First-principles data

Si(111) with adsorbed H covering the rest of the surface, band of the Si-H stretch of SiH bonded to three Si (3 modes per cell) at the reacting site after the step SiH2Cl2(g) → SiHCl2* + H* (at two neighbouring top atoms (bare Si and bare Si)), slab model with a cell area of 1.2 nm²
functional: PBEsol
remark: not checked against measurements; the product may have lower forms
surface-normal component of the infrared intensity per cell: 16 km/mol